Calculated properties

At the r2SCAN level, CdRu3W3 [P4/nmm, No. 129] (remark: the magnetic order is undecided) shows a net moment of 0.15 μB per atom.

At the r2SCAN level, Sc2Ni [I4/mmm] shows a net moment of 0.00 μB per atom.

According to r2SCAN+rVV10, O5SiSn3 [C2, No. 5] has a net moment of 0.00 μB per atom.

According to PBEsol, Fe2Ti [Fd-3m, No. 227] has a net moment of 0.75 μB per atom.

At the r2SCAN level, Ir2Rh2Ru3V [Fmmm, No. 69] shows a net moment of 0.00 μB per atom.

At the r2SCAN+rVV10 level, NbS5W [P63mc, No. 186] (remark: the magnetic order is undecided) shows a net moment of 0.11 μB per atom.

At the r2SCAN level, wurtz-stannite CdCu2S4Si shows a net moment of 0.00 μB per atom.

At the r2SCAN+rVV10 level, Cr2Rb2STe2 [P2/m, No. 10] shows a net moment of 0.00 μB per atom.

According to r2SCAN+U, F4InTi [Cmcm, No. 63] (remark: the magnetic order is undecided) has a net moment of 0.17 μB per atom.

According to r2SCAN, Se4Sr2Zr [P-62m, No. 189] has a net moment of 0.00 μB per atom.

At the r2SCAN+U level, Fe6GaIn3MnO18Ti [P312, No. 149] shows a net moment of 0.17 μB per atom.

At the r2SCAN+rVV10 level, O5Sn3 [Pbca, No. 61] shows a net moment of 0.00 μB per atom.

At the r2SCAN level, AlFeGe2 [P-3m1, No. 164] (remark: the magnetic order is undecided) shows a net moment of 0.00 μB per atom.

At the r2SCAN level, Cu6Sn [R-3m, No. 166] shows a net moment of 0.00 μB per atom.

At the r2SCAN level, Al5N3O3 [Pmm2, No. 25] shows a net moment of 0.00 μB per atom.

At the r2SCAN level, HfTi2O6 [Fddd] shows a net moment of 0.00 μB per atom.

According to r2SCAN+rVV10, BaSb2 [P6/mmm, No. 191] has a net moment of 0.00 μB per atom.

At the HSEsol level, AgF13Hg2Si2 [P-1, No. 2] shows a net moment of 0.00 μB per atom.

At the PBEsol level, Ge4Sb2Sn3Te10Zn11 [I-4m2, No. 119] shows a net moment of 0.00 μB per atom.

At the r2SCAN level, Be2CoMnNi3Si [P4/nmm, No. 129] shows a net moment of 0.00 μB per atom.

At the r2SCAN+U level, YCoMnF7 [Cc] shows a net moment of 0.00 μB per atom.

At the r2SCAN level, Au2GeV5 [I4/mcm, No. 140] shows a net moment of 0.00 μB per atom.

At the r2SCAN level, HgNb2O6 [Pbcn, No. 60] shows a net moment of 0.00 μB per atom.

According to r2SCAN, Sr2C [P4/mmm] has a net moment of 0.17 μB per atom.